{"compound": "Cu2CdSnSeS3 (20-1) surface", "space_group": "Cm", "system": "terminated by Cu2SeS over CdSnS2, from the bulk band edges", "method": "HSE06", "ionization potential [eV]": 6.19}
{"compound": "chernovite (yttrium orthoarsenate)", "system": "(101)-oriented surface, terminated by Y over 2 O, from the bulk band edges", "method": "r²SCAN", "ionization potential [eV]": 6.05}